Simulation summary

an isolated pair of neutral Mg and Ag atoms, lowest electronic state found, the interaction energy over the bare nuclei's repulsion; scalar-relativistic r²SCAN (remark: not checked against measurements); screening function of the repulsive pair potential at 1.8 Å: 0.000499; screening function of the repulsive pair potential at 2 Å: 6.46e-05; screening function of the repulsive pair potential at 2.2 Å: -0.000170; screening function of the repulsive pair potential at 2.4 Å: -0.000285
bare TiN(100), reaction MoCl5 → MoCl4* + Cl* at a full inhibitor layer of butyltrihydroxysilane (bound by Si(nBu)(OH)3 → SiC4H11O3* + ½ H2; 5.6 per nm²), less one molecule per cell,, 1.78 nm² cell; optB88-vdW//r²SCAN+rVV10 (remark: not checked against measurements; an unconfirmed saddle; the adsorbed precursor is ionized, so this holds only at about one per cell); ETS − EIS, with the adsorbed state as initial state (IS): 0.53 eV
polar orthorhombic (Pca21) ZrO2, (001) film at +2% biaxial strain, uniform polarization reversal through the tetragonal structure; r²SCAN+rVV10 (remark: not checked against measurements); transition-state energy for polarization switching, relative to the initial polar state: 40.3 meV per formula unit; Ps along c (ΔP/2): 45.5 μC/cm²
dissociative electron attachment to gas-phase ReO(NH2) forming NH2⁻ and ReO; ωB97M-V//ωB97X-D3(BJ) (remark: not checked against measurements; a ground state's spin is unsure; lacks the spin-orbit correction); thermochemical threshold at 0 K: 3.54 eV